Calculated properties

According to LDA, VW₃O₈ (Pmmn, no. 59) has an average DOS within approximately ±0.4 eV of the Fermi level of 0.351 states/eV per atom.

According to r2SCAN+D3(BJ), n-decane (C₁₀H₂₂) (remark: doubtful) has an orientationally averaged effective hole mass (harmonic average) of 2.716 m₀.

At the HSE06+D3(BJ) level, C₁₂H₁₆CdN₂S₈ (C2/m, no. 12) shows a calculated smallest direct gap of 2.377 eV.

According to PBEsol, SrSbS₄ (P1̄, no. 2) has a mass density of 3.779 g/cc, an average nearest-neighbour interatomic distance of 2.435 Å, a cell length a of 5.431 Å, a b of 6.901 Å, a c-axis lattice parameter of 8.336 Å and a ⟨dNN⟩ (Sb site, 4-fold coordination) of 2.432 Å.